formula; symmetry; theory; remark; result
IrFe5; Cmmm, #65; DFT-r2SCAN; without LO-TO splitting; highest-frequency Γ mode without LO–TO splitting 299 1/cm
Y2CuAgSe4; Cm; DFT-PBEsol; -; "longitudinal sound velocity vl (polycrystalline) 3.707 km s⁻¹; speed of sound (shear waves, polycrystal) 1.944 km s⁻¹; elastic-constant Debye temperature TD 226.1 K"